Simulation summary

crystal	case	theory	remark	ν̃_harm [cm-1]
α-cristobalite SiO2(101) slab bearing 4.9 single silanols (≡Si-OH) per square nanometer of surface	band of the bend of OH bonded to Si (mixed with the Si-O stretch of OH bonded to Si; the 3rd highest in wavenumber of 3 such; one mode per cell) at the reacting site after the step O-H* + SiMe2(NMe2)2 → O-SiMe(NMe2)2* + CH4, 1.6 nm² surface cell	r2SCAN+rVV10	such values missed their lab check in r2SCAN+rVV10; the product may have lower forms	889
β-Si3N4(0001) with 6.0 NH2 and 6.0 NH per nm²	band of the bend of NH bonded to two Si (the 2nd highest in wavenumber of 4 such; one mode per cell) at the reacting site after the step N-H* + SiCl4 → N-SiCl3* + HCl, 1.5 nm² cell	DFT (PBEsol)	such values missed their lab check in r2SCAN+rVV10; the product may have lower forms	1203